Simulation summary

ωB97M-V/SMD//B3LYP-D4 predicts that the second intermediate in the aqueous cleavage of the Si-O bond of Si(OPO(OH)2)(OSiH3)2-OSiH3 (a cluster model of SiO2) by water (3 further explicit waters, in pure water, associative path; at this point: adduct) has a Si-O WBO (bond to leaving group) of 0.64, a q_IAO(central Si) of 1.87 e and a charge of the departing O atom in the intrinsic atomic orbital basis of -0.99 e.